- CsRb2MgBr5 (Immm), Ca substituting for Rb, substitution level 1/8: r²SCAN (remark: doubtful) substitution energy 1.58 eV
- Co2Al5 (P63/mmc), In substituting for Al (next to 10 Al and 3 Co), substitution level 1/20: LDA (remark: doubtful: it includes the strain energy of another functional's geometry) substitution energy 0.88 eV
- Nb6RuAu (Pm-3), Li substituting for Au, substitution level 1/4: SevenNet-0 (machine-learned potential) substitution energy 1.77 eV
- gallium niobate (C2/m), Se substituting for O (site 1 of 4), substitution level 1/24: optB88-vdW (remark: doubtful: it includes the strain energy of another functional's geometry) substitution energy 4.96 eV
- AuAgIn4 (P4/mmm), Cd substituting for Ag, substitution level 1/4: r²SCAN (remark: doubtful) substitution energy 0.22 eV
- AgCuF6 (R-3), Zn substituting for Cu, 1 in 4: SCAN+rVV10 (remark: doubtful: it includes the strain energy of another functional's geometry) substitution energy -1.85 eV
- Co3ZnC (R-3m), Mg substituting for Zn, 1 in 7: r²SCAN (remark: doubtful: the cells may be in different spin or electronic states, so their differences needn't come from the stated change) substitution energy -0.34 eV
- stibnite (antimony sulfide), Ge substituting for S (2-fold site), substitution level 1/24: rVV10 substitution energy 1.65 eV
- tetragonal tungsten(VI) oxide (P4/ncc), Hf substituting for W, substitution level 1/8: r²SCAN (remark: doubtful: the cell isn't fully relaxed) substitution energy 0.22 eV
- In4AlSb5 (F222), Si substituting for In (site 2 of 2), 1 in 12: HSE06 (remark: doubtful) substitution energy 1.76 eV
- Na2CoS2 (Ibam), Sb substituting for S, substitution level 1/12: HSE06 (remark: doubtful: it includes the strain energy of another functional's geometry) substitution energy 3.86 eV
- YZrSb (I4/mmm), Ga substituting for Sb, substitution level 1/10: PBEsol substitution energy 1.26 eV
- SrCa2YPt (P2/m), K substituting for Sr, 1 in 6: PBEsol substitution energy 0.44 eV
- WPt12Al3 (P4/mmm), Hg substituting for Al (site 1 of 2), substitution level 1/6: r²SCAN substitution energy 3.19 eV
- PbSnSTe (P1), I substituting for Te (next to 2 Pb and 4 Sn), 1 in 8: AM05 (remark: doubtful: it includes the strain energy of another functional's geometry) substitution energy 0.10 eV
- L12 Pt3In (Pm-3m), Ti substituting for In, 1 in 8: PET-OMat-S (machine-learned potential) substitution energy -2.45 eV
- MgSn4Se5 (C2/m), As substituting for Se (site 2 of 3), substitution level 1/15: PET-MAD-S 1.6 (machine-learned potential) substitution energy 0.84 eV
- RaHN (I4mm), C substituting for N, 1 in 8: rSCAN (remark: doubtful: it includes the strain energy of another functional's geometry) substitution energy 3.36 eV
- Au7Al3 (P63mc), In substituting for Al, substitution level 1/12: r2SCAN+SOC (remark: doubtful: it includes the strain energy of another functional's geometry) substitution energy 0.59 eV
- Mg2Ga (P31c), Ge substituting for Ga (9-fold site), 1 in 18: mBEEF (remark: doubtful: it includes the strain energy of another functional's geometry) substitution energy 0.08 eV
- Cu3Au-type MnPt3, Pd substituting for Mn, substitution level 1/8: PBEsol (remark: doubtful) substitution energy 1.34 eV
- Ca2CuZn4Ge3 (C222), Ga substituting for Ge (4-fold site), substitution level 1/9: LDA (remark: doubtful: it includes the strain energy of another functional's geometry) substitution energy -0.07 eV
- calcium orthostannate (Pbam), P substituting for O (4-fold site), substitution level 1/16: SOGGA11 (remark: doubtful: it includes the strain energy of another functional's geometry) substitution energy 5.14 eV
- fluorite-type AuIn2, Li substituting for Au, substitution level 1/8: HSE06 (remark: doubtful: it includes the strain energy of another functional's geometry) substitution energy 0.69 eV